* cubic BiSr₃Br₃ (space group Pm3̄m, cubic): r2SCAN+SOC directional harmonic mean hole mass ⟨1/mh*⟩⁻¹ 0.270 m₀
* monoclinic BiMg₂Na₃O₆ (space group C2/m, monoclinic): DFT-PBEsol (remark: doubtful) directional harmonic mean hole mass ⟨1/mh*⟩⁻¹ 3.180 m₀
* hexagonal ZnHgSSe (space group P6₃mc, hexagonal): LMBJ directional harmonic mean hole mass ⟨1/mh*⟩⁻¹ 0.404 m₀
* cubic AlAgCsFrCl₆ (space group F4̄3m, cubic): r2SCAN+rVV10+SOC (remark: doubtful) directional harmonic mean hole mass ⟨1/mh*⟩⁻¹ 1.304 m₀
* tetragonal AgLi₃Cl₄ (space group I4̄2m, tetragonal): PBEsol+D3(BJ) (remark: doubtful) directional harmonic mean hole mass ⟨1/mh*⟩⁻¹ 2.756 m₀
* Ba2AuP (space group R-3m): TASK (remark: doubtful) directional harmonic mean hole mass ⟨1/mh*⟩⁻¹ 1.688 m₀
* rhombohedral SrBaPCl (space group R3m, rhombohedral): PBEsol+D3(BJ) (remark: doubtful) directional harmonic mean hole mass ⟨1/mh*⟩⁻¹ 0.779 m₀
* monoclinic Ga₂Au₂Se₃S (space group Pm, monoclinic): HLE17 directional harmonic mean hole mass ⟨1/mh*⟩⁻¹ 0.698 m₀
* tetragonal Ga₄InP₅ (space group I4̄m2, tetragonal): DFT-PBEsol directional harmonic mean hole mass ⟨1/mh*⟩⁻¹ 0.202 m₀, isotropic shear modulus μ (Hill approximation) 47.27 GPa, VRH Young's modulus 118.6 GPa, stiffness matrix element C11 152.2 GPa, stiffness matrix element C12 30.10 GPa
* rhombohedral Zn₂CdBeS₄ (space group R3m, rhombohedral): PBEsol+U directional harmonic mean hole mass ⟨1/mh*⟩⁻¹ 0.577 m₀
* monoclinic GeSSe (space group Cc, monoclinic): MS1 (remark: doubtful) directional harmonic mean hole mass ⟨1/mh*⟩⁻¹ 0.687 m₀
* MgTiO3 (space group Cmc21): r2SCAN+D3(BJ) directional harmonic mean hole mass ⟨1/mh*⟩⁻¹ 1.587 m₀
* Cs2CdZn2O4 (space group C2/m): DFT-r2SCAN (remark: doubtful) directional harmonic mean hole mass ⟨1/mh*⟩⁻¹ 1.984 m₀
* HfZrS3Se (space group Pm): GLLB-SC directional harmonic mean hole mass ⟨1/mh*⟩⁻¹ 0.390 m₀
* monoclinic Sr₆Te₃S₂Se (space group C2, monoclinic): DFT-PBEsol directional harmonic mean hole mass ⟨1/mh*⟩⁻¹ 0.411 m₀, isotropic shear modulus μ (Hill approximation) 25.94 GPa, VRH Young's modulus 64.28 GPa, highest zone-center phonon frequency of the computed cell 205.9 cm^-1, E_mix (ref. Sr₆S₅Se and Sr₆Te₅Se, both C2/m) 35.49 meV per atom, polycrystalline Poisson's ratio ν (Hill average) 0.239
* trigonal K₂CsI₃ (space group P3̄m1, trigonal): N12 directional harmonic mean hole mass ⟨1/mh*⟩⁻¹ 1.347 m₀, isotropic shear modulus μ (Hill approximation) 5.09 GPa, VRH Young's modulus 12.97 GPa, stiffness matrix element C11 15.60 GPa, stiffness matrix element C12 5.33 GPa